Simulation summary

HSE06 hybrid DFT predicts that Al6As3P2Sb (space group P31m) (remark: doubtful: it includes the strain energy of another functional's geometry) has an energy of mixing from Al2PAs and Al2SbAs in the P3m1 structure of -4.419 meV/atom.